Calculated properties

monoclinic ZrO2 in P21/c, C on O's site next to Y on Zr's site, charge +3, on the O site with 3 Zr at 2.05 to 2.16 Å / DFT (r2SCAN) (remark: such values missed their lab check) / initial-state O 1s core-level binding energy shift relative to the pristine crystal for an atom 1.5 Å from the defect center 3.08 eV / initial-state O 1s core-level binding energy shift relative to the pristine crystal for an atom 2.0 Å from the defect center 0.43 eV / initial-state O 1s core-level binding energy shift relative to the pristine crystal for an atom 2.4 Å from the defect center 0.46 eV / initial-state O 1s core-level binding energy shift relative to the pristine crystal for an atom 2.9 Å from the defect center 2.92 eV / initial-state O 1s core-level binding energy shift relative to the pristine crystal for an atom 3.0 Å from the defect center 0.42 eV / initial-state O 1s core-level binding energy shift relative to the pristine crystal for an atom 3.1 Å from the defect center 0.39 eV
bixbyite Y2O3, complex of a Ge atom occupying an Y lattice site and a Ge atom occupying an Y lattice site (Ge_Y–Ge_Y), charge +2, on the Y site with 6 O at 2.25 to 2.33 Å / DFT (r2SCAN) (remark: such values missed their lab check) / initial-state O 1s core-level binding energy shift relative to the pristine crystal for an atom 1.4 Å from the defect center 1.07 eV / initial-state O 1s core-level binding energy shift relative to the pristine crystal for an atom 1.5 Å from the defect center 1.11 eV / initial-state O 1s core-level binding energy shift relative to the pristine crystal for an atom 2.5 Å from the defect center 1.46 eV / initial-state O 1s core-level binding energy shift relative to the pristine crystal for an atom 2.6 Å from the defect center 1.49 eV / initial-state O 1s core-level binding-energy shift relative to the perfect crystal, averaged over 2 atoms 2.7 Å from the defect center 1.46 eV / initial-state O 1s core-level binding energy shift relative to the pristine crystal for an atom 3.4 Å from the defect center -0.01 eV
monoclinic HfO2, complex of a Si atom occupying a Hf lattice site and a Ta atom occupying a Hf lattice site (Si_Hf–Ta_Hf), charge +1 / DFT (r2SCAN) (remark: such values missed their lab check) / initial-state O 1s ΔBE referenced to the defect-free host (1 atom, distance to defect center 1.6 Å, algebraic minimum over 2 nonequivalent sites at that distance) -0.21 eV / initial-state O 1s core-level shift (CLS, binding-energy scale) from pristine bulk for one atom in the shell 1.6 Å from the defect center, higher in value of the shell's 2 site classes -0.02 eV / initial-state O 1s core-level binding energy shift relative to the pristine crystal for an atom 2.0 Å from the defect center 0.73 eV / initial-state O 1s ΔBE referenced to the defect-free host (1 atom, distance to defect center 2.4 Å, algebraic minimum over 2 nonequivalent sites at that distance) 0.45 eV / initial-state O 1s core-level shift (CLS, binding-energy scale) from pristine bulk for one atom in the shell 2.4 Å from the defect center, higher in value of the shell's 2 site classes 0.82 eV / initial-state O 1s core-level binding energy shift relative to the pristine crystal for an atom 2.7 Å from the defect center 0.30 eV
HfZrO4 in Pc, complex of a Sr atom occupying a Hf lattice site and an Y atom occupying a Zr lattice site (Sr_Hf–Y_Zr), polar orthorhombic phase, Hf and Zr in alternate (001) planes, charge -1 / DFT (r2SCAN) (remark: such values missed their lab check) / initial-state O 1s core-level binding energy shift relative to the pristine crystal for an atom 4.0 Å from the defect center -0.54 eV / initial-state O 1s core-level binding energy shift relative to the pristine crystal for an atom 4.2 Å from the defect center -0.49 eV